vdW-DF-cx gives CsRbV2N4 (space group F-43m) (remark: doubtful: the cell and its end members may not have kept one structure) an energy relative to the composition-weighted average of RbVN2 and CsVN2 in their I-42d forms of 3.649 meV/atom.